Calculated properties

reduced-density amorphous InGaZnO$_{4}$ (ρ = 5.24 g cm⁻³), In atom (bonded to 5 O at 2.08 to 2.16 Å), defect-free, quenched sample 4
functional: r2SCAN with semicore states
remark: such values missed their lab check, which had only other elements; a learned potential made the glass
quadrupole coupling C_Q of ¹¹⁵In: 142 MHz